Ru2Si in Pnma, ruthenium–silicon divacancy
functional: PBEsol + transition-state theory with r2SCAN vibrations
remark: the same calculation in r2SCAN missed its lab check on diffusion in compounds; its lowest form is 2 × Ru vacancy plus Ru on Si's site; a lower path may exist
log10 of the defect diffusion coefficient along the c axis in cm²/s at 300 °C: -19.2

vacant Al site on the Al/Ru-terminated (112) facet of Ru2Al3 (structure type Os2Al3), bulk-terminated, minimum-surface-energy termination
functional: RPBE + transition-state theory with r2SCAN vibrations
remark: the same calculation in r2SCAN missed its lab check on pure metals' adatoms; this ideal face wouldn't be stable in equilibrium; uses lower magnetic states in which it wasn't relaxed
decimal logarithm of the defect diffusivity in cm²/s for surface migration across [-110] at 300 °C: -16.5
log10 of the mass-transfer surface diffusivity δs·Ds in cm^3/s across [-110] at 100 °C, stoichiometric composition: -46.2
log10 of the mass-transfer surface diffusivity δs·Ds in cm^3/s across [-110] at 300 °C, stoichiometric composition: -33.0
log10 of the mass-transfer surface diffusivity δs·Ds in cm^3/s across [-110] at 400 °C, stoichiometric composition: -29.3

AlCu3 in Pmmn, copper–aluminum divacancy, with b the longer of the a and b axes
functional: RPBE + transition-state theory with r2SCAN vibrations
remark: the same calculation in r2SCAN missed its lab check on diffusion in compounds; its lowest form is 2 × Cu vacancy plus Cu on Al's site; a lower path may exist
log10 Dd ∥ b (defect diffusivity in cm²/s, T = 300 °C): -9.3

Al3Os2 in I4/mmm, aluminum self-interstitial
functional: RPBE + transition-state theory with r2SCAN vibrations
remark: the same calculation in r2SCAN missed its lab check on diffusion in compounds; the barrier is too low for transition-state theory; uses lower magnetic states in which it wasn't relaxed
log10 of the defect diffusivity in the basal plane in cm²/s at 300 °C: -3.4